## substrate-free ZrO2 film with a thickness of 5 cation layers, cut parallel to the (111) plane of the polar Pca21 crystal, polar axis along c, 4 O per surface replaced by 2 F each, per 46 Å² cell
r2SCAN+rVV10 results
remark: not checked against measurements
spacing between cation layers 1 and 2 (counted from the polarization's positive face): 3.078 Å
spacing between cation layers 2 and 3 (counted from the polarization's positive face): 2.985 Å
spacing between cation layers 3 and 4 (counted from the polarization's positive face): 2.987 Å
spacing between cation layers 4 and 5 (counted from the polarization's positive face): 3.249 Å

## vacuum-separated HfO2 (010) slab containing 6 cation layers and constructed from the monoclinic structure (space group P21/c), both surfaces substituted, each with 1 × (3 O → 2 N) per 26 Å²
r2SCAN+rVV10 results
remark: not checked against measurements
spacing between cation layers 1 and 2 (counted from the surface, mean of both faces): 2.445 Å
spacing between cation layers 2 and 3 (counted from the surface, mean of both faces): 2.605 Å
spacing between cation layers 3 and 4 (counted from the surface, mean of both faces): 2.592 Å

## isolated slab with 6 metal-atom layers built from bulk P42/nmc Hf0.5Zr0.5O2 in the (110) orientation, indexed on a 3.6 × 3.6 × 5.2 Å cell, Hf and Zr in alternate planes, with 1 × (3 O replaced by 2 N) on each face per 26 Å² cell
r2SCAN+rVV10 results
remark: not checked against measurements; the film left that phase as it relaxed, and what it became depends on the search
spacing between cation layers 1 and 2 (counted from the face with the higher vacuum level): 2.440 Å
spacing between cation layers 2 and 3 (counted from the face with the higher vacuum level): 2.611 Å
spacing between cation layers 3 and 4 (counted from the face with the higher vacuum level): 2.637 Å
spacing between cation layers 4 and 5 (counted from the face with the higher vacuum level): 2.616 Å
spacing between cation layers 5 and 6 (counted from the face with the higher vacuum level): 2.442 Å